Calculated properties

| Compound | Symmetry | Case | Theory | Remark | Result | experiment |
|---|---|---|---|---|---|---|
| WN | P63mc | +2% biaxial strain in the (0001) plane | LDA | - | density of states within about 0.2 eV of the Fermi energy 0.731 states/eV per atom; mean Fermi speed 3.663 10⁵ m/s | - |
| ordered Hf$_{0.5}$Zr$_{0.5}$N | #123 | - | LAK | - | density of states within about 0.2 eV of the Fermi energy 0.313 states/eV per atom; mean Fermi speed 10.06 10⁵ m/s | - |
| In2Ga3PSb4 | R3m | -1% biaxial strain in the (10-10) plane | WC | doubtful: the k-mesh, or the interpolation on it, may be too coarse | density of states within about 0.2 eV of the Fermi energy 0.078 states/eV per atom | - |
| Heusler MnRu$_{2}$Si | - | -1.5% biaxial strain in the (001) plane | PBE | - | density of states within about 0.2 eV of the Fermi energy 0.557 states/eV per atom; mean Fermi speed 3.016 10⁵ m/s; spin polarisation of the electronic states near the Fermi level 95.01 %; maximum local spin moment 2.804 μB | - |
| HgSiN$_{2}$ | #160 | - | TPSS | doubtful | density of states within about 0.2 eV of the Fermi energy 0.076 states/eV per atom | - |
| TeO$_{2}$ | #136 | - | PBEsol | doubtful | density of states within about 0.2 eV of the Fermi energy 0.051 states/eV per atom | - |
| MoHfS$_{4}$ (molybdenum hafnium sulfide) | #187 | on the lattice of MoReS4 | LDA | - | density of states within about 0.2 eV of the Fermi energy 0.191 states/eV per atom | - |
| Sb3Se2 | P-421m | - | PBEsol | - | density of states within about 0.2 eV of the Fermi energy 0.368 states/eV per atom | - |
| Hf-V compound Hf$_{2}$V | #164 | at 1 GPa | PBE | - | density of states within about 0.2 eV of the Fermi energy 1.031 states/eV per atom | - |
| SbVSe$_{4}$ | - | 2D form, +1.6% uniaxial strain in its plane, at right angles to a shortest lattice vector | LDA | - | density of states within about 0.2 eV of the Fermi energy 0.480 states/eV per atom; maximum local spin moment 0.000 μB; strain energy 2.139 meV per atom; 2D uniaxial stress σ (positive in tension) 0.824 N/m | - |
| TaNbCN | P4/mmm | +4.5% uniaxial strain along [001] | PBE | - | density of states within about 0.2 eV of the Fermi energy 0.400 states/eV per atom; mean Fermi speed 8.047 10⁵ m/s; strain energy 35.39 meV per atom; uniaxial stress (+ tensile, − compressive) 21.74 GPa | - |
| PbTiSe$_{3}$ (lead titanium selenide) | #38 | on the lattice of PbTiS3 | PBE | doubtful | density of states within about 0.2 eV of the Fermi energy 0.097 states/eV per atom | - |
| CsCl-type MnRh | - | -1% biaxial strain in the (001) plane | PBE | - | density of states within about 0.2 eV of the Fermi energy 0.758 states/eV per atom; spin polarisation of the electronic states near the Fermi level 76.51 %; maximum local spin moment 3.385 μB; strain energy 2.373 meV per atom; mean in-plane stress (negative in compression) -2.523 GPa | unstrained MnRh (tetragonal CuAu (L1_0) type, P4/mmm): ordered moment = 2.3 μB (for Mn, 77 K, neutron diffraction) |
| AgCuAl2 | P4mm | - | r²SCAN | - | density of states within about 0.2 eV of the Fermi energy 0.328 states/eV per atom | - |
| HfTi$_{2}$Si$_{2}$ (hafnium titanium silicide) | #139 | on the lattice of HfNi2Si2 | PBEsol | - | density of states within about 0.2 eV of the Fermi energy 0.628 states/eV per atom | - |
| Mn2Co3Au3 | P-4m2 | - | r²SCAN | - | density of states within about 0.2 eV of the Fermi energy 0.522 states/eV per atom; spin polarisation of the electronic states near the Fermi level -51.35 %; maximum local spin moment 3.856 μB | - |